Measurements on unstrained In2S3 (β, tetragonal, spinel type, I41/amd) find a smallest direct gap of 2.03 eV. PBEsol predicts that corundum-type In2S3 (ε_[0001] = +1.5%, uniaxial) has a calculated minimum direct band gap of 0.608 eV.

r2SCAN+rVV10 predicts that C4H6Cl10Si4 (space group P-1, no. 2) (external pressure of 4 GPa) has a calculated minimum direct band gap of 5.576 eV.

r²SCAN predicts that Hf2Ti2Ge3 (space group C2/m, no. 12) has a ρ of 8.998 g/cc, an average nearest-neighbor distance of 2.652 angstrom, a lattice parameter a of 10.18 angstrom, a unit-cell edge length b of 3.732 angstrom, a c of 6.924 angstrom and a ∠(a, c) of the conventional cell of 109.8 deg.

r²SCAN predicts that Ca3V2O7 (space group I4/mmm, no. 139) has an enthalpy of formation of -3.0 eV atom⁻¹.

PBEsol gives PdFe (space group Pm-3m, no. 221) (remark: not the ground state) an enthalpy of formation of 0.1 eV atom⁻¹.

OFR2 predicts that IrNiCu3Al5 (space group Cm, no. 8) has a DOS within ~0.2 eV of E_F of 0.314 states/eV per atom.

r2SCAN+D3(BJ) predicts that CH3N3O2Se (space group P-1, no. 2) has a calculated minimum direct band gap of 3.946 eV.

PBEsol gives Ca6Pt2Au (space group P-31m) a ρ of 4.858 g/cc, an average nearest-neighbor distance of 2.826 angstrom, a lattice parameter a of 7.003 angstrom, a c of 6.660 angstrom and a Ca-site bond length averaged over the 3 nearest neighbours of 2.855 angstrom.